Computed values

Q: What does DD-PBE0 on HSE06 geometries give for the complex formed by a boron vacancy defect and a carbon-on-boron substitution in h-boron nitride (space group P6₃/mmc, No. 194) (at the measured lattice, charge 0, spin 1, about Cs symmetry, nucleus: N with 2 B at 1.39 to 1.41 Å, 2.73 Å from the atom with the most spin) (remark: not fully relaxed)?
A: The ¹⁴N isotropic hyperfine coupling constant is 51.3 MHz, the ¹⁴N dipolar HFCC A_dip (A∥ = A_iso + 2A_dip) is 18.5 MHz, the ¹⁴N nuclear quadrupole coupling constant is 3.53 MHz and the Voronoi atomic spin population ρ is 0.754 electrons.

Task: estimate the PBEsol on HSE06 geometries result for Li on Al's site next to Li on Al's site in wurtzite AlN (space group P63mc) (charge -1, spin 1/2, about C1 symmetry, nucleus: N with 4 Al at 1.88 to 1.90 Å, 3.48 Å from the atom with the most spin) (remark: the ground state is unsure).
Answer: ¹⁴N isotropic hyperfine coupling constant 4.79 MHz, ¹⁴N dipolar HFCC A_dip (A∥ = A_iso + 2A_dip) 1.54 MHz, ¹⁴N nuclear quadrupole coupling constant 0.15 MHz and Voronoi atomic spin population ρ 0.029 electrons

Task: estimate the r²SCAN on HSE06 geometries result for the complex formed by a fluorine interstitial and a scandium-on-gallium substitution in wurtzite gallium nitride (charge 0, spin 1/2, about Cs symmetry, nucleus: N with 3 Ga at 1.89 to 1.95 Å and 1 F at 2.17 Å, with the most spin) (remark: this charge is never the stable one; in a test radical the isotropic part was over 25% off the all-electron value).
Answer: ¹⁴N isotropic hyperfine coupling constant 58.6 MHz and ¹⁴N dipolar HFCC A_dip (A∥ = A_iso + 2A_dip) 38.6 MHz

Q: What does PBEsol on HSE06 geometries give for an iridium interstitial in beta-silicon nitride (space group P6₃/m, No. 176) (charge +2, spin 1/2, about Ci symmetry, nucleus: N with 3 Si at 1.78 to 1.81 Å and 1 Ir at 2.26 Å, 2.26 Å from the atom with the most spin, mean of 2 alike)?
A: The ¹⁴N isotropic hyperfine coupling constant is 2.72 MHz, the ¹⁴N dipolar HFCC A_dip (A∥ = A_iso + 2A_dip) is 0.48 MHz, the ¹⁴N nuclear quadrupole coupling constant is 0.91 MHz and the Voronoi atomic spin population ρ is 0.005 electrons.